crystal & symmetry & system & theory & remark & result \\
\hline
trigonal Hg$_{2}$MgTe$_{3}$ & #164 & on the lattice of CdHg2Te3 & mBEEF & - & density of electronic states g(E) within roughly 0.2 eV on either side of the Fermi level 0.531 states/eV per atom \\
hexagonal Al$_{2}$MnSn & #194 & - & r2SCAN & - & density of electronic states g(E) within roughly 0.2 eV on either side of the Fermi level 0.661 states/eV per atom \\
rhombohedral GaO$_{3}$Ru & #148 & on the lattice of RuAlO3 & r2SCAN & - & density of electronic states g(E) within roughly 0.2 eV on either side of the Fermi level 0.301 states/eV per atom; near-E$_{F}$ spin polarization -99.98 %; maximum local spin moment 0.873 μ_B \\
tetragonal CaCuFeGe$_{2}$ & #119 & -2.4% biaxial strain in the (001) plane & r2SCAN & not the ground state & density of electronic states g(E) within roughly 0.2 eV on either side of the Fermi level 0.512 states/eV per atom; near-E$_{F}$ spin polarization -31.06 %; maximum local spin moment 2.822 μ_B \\
rhombohedral NTi$_{2}$Zn & #166 & +0.8% uniaxial strain along [1-100] & PBEsol & - & density of electronic states g(E) within roughly 0.2 eV on either side of the Fermi level 0.687 states/eV per atom; mean carrier speed at the Fermi energy 2.809 10⁵ m/s; energy difference ΔE with respect to the unstrained lattice 0.508 meV atom⁻¹; uniaxial stress (tension positive) 1.730 GPa \\
TcPt3O6 & Cmmm & - & PBEsol & - & density of electronic states g(E) within roughly 0.2 eV on either side of the Fermi level 0.454 states/eV per atom \\
rhombohedral CoNi$_{7}$ & #166 & - & HSE06 & - & density of electronic states g(E) within roughly 0.2 eV on either side of the Fermi level 0.492 states/eV per atom; near-E$_{F}$ spin polarization -57.38 %; maximum local spin moment 2.193 μ_B \\
orthorhombic BiCu$_{3}$ & #59 & on the lattice of Cu3Sn & MS-PBEl & - & density of electronic states g(E) within roughly 0.2 eV on either side of the Fermi level 0.282 states/eV per atom \\
monoclinic Al$_{6}$Ta & #12 & - & BEEF-vdW & - & density of electronic states g(E) within roughly 0.2 eV on either side of the Fermi level 0.476 states/eV per atom \\
rhombohedral Pd$_{2}$Te$_{3}$ & #166 & - & rev-vdW-DF2 & - & density of electronic states g(E) within roughly 0.2 eV on either side of the Fermi level 0.403 states/eV per atom \\
hexagonal ordered Hf$_{0.5}$Zr$_{0.5}$B$_{2}$ & #191 & -3% biaxial strain in the (10-10) plane, other dimensions held & r²SCAN+D3(BJ)-ATM & - & density of electronic states g(E) within roughly 0.2 eV on either side of the Fermi level 0.094 states/eV per atom; energy difference ΔE with respect to the unstrained lattice 40.03 meV atom⁻¹; mean in-plane stress (negative in compression) -22.89 GPa \\
orthorhombic CN$_{3}$NbTi$_{3}$ & #38 & - & LDA & - & density of electronic states g(E) within roughly 0.2 eV on either side of the Fermi level 0.356 states/eV per atom \\